Calculated properties

r²SCAN gives an O atom (bonded to 1 Ga and 2 Zn; 3.74 Å from the defect) at an O vacancy (charge 0; the missing O was bonded to 1 Ga and 2 Zn; nearest metals Zn at 1.8 Å, Zn at 2.4 Å, Ga at 3.5 Å, Zn at 3.6 Å and Zn at 3.6 Å) in glassy InGaZnO₄ (remark: not checked against measurements; a learned potential made the glass; it may ionize in a larger cell; includes a lasting rearrangement of the glass; with the core hole its sign may differ) an initial-state oxygen 1s core-electron binding energy minus its mean value in the film without defects of -0.63 eV and an O 1s binding energy shift in the initial-state approximation, relative to the same atom without the defect of -0.25 eV.